Computed values

non-crystalline Al-Si-B-Mg-O-N (cation ratio Al:Si:B:Mg = 38:31:16:15, N/(N+O) = 0.3) by r²SCAN+rVV10 (remark: a learned potential made the glass) -> mean Born charge (Al) 2.70 e, mean Born charge (B) 2.03 e, mean Born charge (Mg) 2.08 e, mean Born charge (N) -2.12 e, mean Born charge (O) -1.82 e, mean Born charge (Si) 3.10 e
non-crystalline AlHfO$_x$ (Al:Hf = 78:22) by r²SCAN+rVV10 (remark: a learned potential made the glass) -> mean Born charge (Al) 2.85 e, mean Born charge (Hf) 4.54 e, mean Born charge (O) -2.01 e
non-crystalline HfLuO$_x$ (Hf:Lu = 75:25) by r²SCAN+rVV10 (remark: a learned potential made the glass) -> mean Born charge (Hf) 4.92 e, mean Born charge (Lu) 3.79 e, mean Born charge (O) -2.47 e
non-crystalline zirconium silicon hafnium oxide (Si/(Zr+Si+Hf) = 0.35, Hf/(Zr+Si+Hf) = 0.14) by r²SCAN+rVV10 (remark: a learned potential made the glass) -> mean Born charge (Hf) 4.88 e, mean Born charge (O) -2.21 e, mean Born charge (Si) 3.55 e, mean Born charge (Zr) 4.96 e
amorphous Si89Ca11 oxynitride with 59% N by r²SCAN+rVV10 (remark: a learned potential made the glass) -> mean Born charge (Ca) 2.44 e, mean Born charge (N) -2.26 e, mean Born charge (O) -1.94 e, mean Born charge (Si) 3.19 e
non-crystalline BiPbO$_x$ (Bi:Pb = 68:32) by r²SCAN+rVV10 (remark: a learned potential made the glass; the cells have voids) -> mean Born charge (Bi) 3.66 e, mean Born charge (O) -2.52 e, mean Born charge (Pb) 2.78 e
non-crystalline ZrLaO$_x$ (Zr:La = 91:9) by r²SCAN+rVV10 (remark: a learned potential made the glass) -> mean Born charge (La) 4.37 e, mean Born charge (O) -2.60 e, mean Born charge (Zr) 5.16 e
non-crystalline ZrBiTiHfO$_x$ (Zr:Bi:Ti:Hf = 58:19:16:7) by r²SCAN+rVV10 (remark: a learned potential made the glass) -> mean Born charge (Bi) 4.38 e, mean Born charge (Hf) 4.97 e, mean Born charge (O) -2.63 e, mean Born charge (Ti) 4.73 e, mean Born charge (Zr) 5.29 e
amorphous Hf78Ba22 oxide by r²SCAN+rVV10 (remark: a learned potential made the glass) -> mean Born charge (Ba) 2.82 e, mean Born charge (Hf) 4.75 e, mean Born charge (O) -2.43 e
non-crystalline AlSiTaO$_x$ (Al:Si:Ta = 60:23:17) by r²SCAN+rVV10 (remark: a learned potential made the glass) -> mean Born charge (Al) 2.87 e, mean Born charge (O) -1.87 e, mean Born charge (Si) 3.32 e, mean Born charge (Ta) 4.95 e
amorphous Y50Zr50 oxide by r²SCAN+rVV10 (remark: a learned potential made the glass) -> mean Born charge (O) -2.51 e, mean Born charge (Y) 3.85 e, mean Born charge (Zr) 4.92 e
non-crystalline HfBaSiAlO$_x$ (Hf:Ba:Si:Al = 44:27:20:9) by r²SCAN+rVV10 (remark: a learned potential made the glass) -> mean Born charge (Al) 2.77 e, mean Born charge (Ba) 2.76 e, mean Born charge (Hf) 4.51 e, mean Born charge (O) -2.15 e, mean Born charge (Si) 3.22 e
non-crystalline Ga–Ge–Se (29 at.% Ga, 13 at.% Ge and 58 at.% Se) by r²SCAN+rVV10 (remark: a learned potential made the glass) -> mean Born charge (Ga) 2.51 e, mean Born charge (Ge) 2.31 e, mean Born charge (Se) -1.76 e
non-crystalline HfO (atomic ratio Hf:O = 33.3:66.7) by r²SCAN+rVV10 (remark: a learned potential made the glass) -> mean Born charge (Hf) 5.01 e, mean Born charge (O) -2.51 e
non-crystalline Hf-Sc-Al-O-N (cation ratio Hf:Sc:Al = 67:28:5, N/(N+O) = 0.5) by r²SCAN+rVV10 (remark: a learned potential made the glass) -> mean Born charge (Al) 2.95 e, mean Born charge (Hf) 4.74 e, mean Born charge (N) -3.29 e, mean Born charge (O) -2.67 e, mean Born charge (Sc) 3.76 e
non-crystalline AlZrO$_x$ (Al:Zr = 78:22) by r²SCAN+rVV10 (remark: a learned potential made the glass) -> mean Born charge (Al) 2.86 e, mean Born charge (O) -2.03 e, mean Born charge (Zr) 4.63 e
amorphous Al62Hf24Sc14 oxide by r²SCAN+rVV10 (remark: a learned potential made the glass) -> mean Born charge (Al) 2.86 e, mean Born charge (Hf) 4.64 e, mean Born charge (O) -2.11 e, mean Born charge (Sc) 3.65 e
non-crystalline SiLaZrO$_x$ (Si:La:Zr = 69:25:6) by r²SCAN+rVV10 (remark: a learned potential made the glass) -> mean Born charge (La) 3.92 e, mean Born charge (O) -1.87 e, mean Born charge (Si) 3.30 e, mean Born charge (Zr) 4.56 e
amorphous Ta94Hf6 oxide by r²SCAN+rVV10 (remark: a learned potential made the glass) -> mean Born charge (Hf) 5.22 e, mean Born charge (O) -2.49 e, mean Born charge (Ta) 6.20 e
non-crystalline AlSiLiO$_x$ (Al:Si:Li = 59:24:17) by r²SCAN+rVV10 (remark: a learned potential made the glass) -> mean Born charge (Al) 2.70 e, mean Born charge (Li) 1.07 e, mean Born charge (O) -1.74 e, mean Born charge (Si) 3.12 e
non-crystalline AlPSiO$_x$ (Al:P:Si = 59:23:18) by r²SCAN+rVV10 (remark: a learned potential made the glass) -> mean Born charge (Al) 2.81 e, mean Born charge (O) -1.67 e, mean Born charge (P) 3.52 e, mean Born charge (Si) 3.16 e
non-crystalline Ge–Se–S (25 at.% Ge, 8 at.% Se and 67 at.% S) by r²SCAN+rVV10 (remark: a learned potential made the glass) -> mean Born charge (Ge) 2.39 e, mean Born charge (S) -0.83 e, mean Born charge (Se) -0.55 e
non-crystalline GeZnAlO$_x$ (Ge:Zn:Al = 50:40:10) by r²SCAN+rVV10 (remark: a learned potential made the glass) -> mean Born charge (Al) 2.85 e, mean Born charge (Ge) 3.44 e, mean Born charge (O) -1.86 e, mean Born charge (Zn) 2.20 e
non-crystalline SiAlZrO$_x$ (Si:Al:Zr = 69:20:11) by r²SCAN+rVV10 (remark: a learned potential made the glass) -> mean Born charge (Al) 2.67 e, mean Born charge (O) -1.73 e, mean Born charge (Si) 3.30 e, mean Born charge (Zr) 4.25 e